First-principles data

MgLa6Sn (space group P4/mmm) by OFR2 -> density of states within about 0.4 eV of the Fermi level 1.315 states/eV per atom
IrZrHf2N (space group Cmcm, #63), (110) surface plane, 9.3 Å thick film by PBEsol -> density of states within about 0.2 eV of the Fermi level 0.750 states/eV per atom